Nb3W3Mo (Cm), Cr substituting for W (site 1 of 3), 1 in 12 | BEEF-vdW | electronic DOS in a window of about ±0.4 eV centered on the Fermi energy 0.643 states/eV per atom
Au5 La1 Y4, film, in (110) orientation,, thickness ≈ 10 Å, Ag substituted for the outermost Au | PBEsol | vacuum work function 3.28 eV